Computed values

| Formula | Space group | System | Theory | V/N [Å^3/atom] |
|---|---|---|---|---|
| Al6N2P3As | P3m1 | +2% biaxial strain in the (0001) plane | LDA | 17.4 |
| SrAlGeH | No. 156 | - | PBEsol | 18.8 |
| Fe2CoMn3 | No. 10 | external pressure of 4 GPa | MEAM (force field) | 11.6 |
| Y3TiN | No. 221 | - | PET-OMat-S (machine-learned potential) | 22.5 |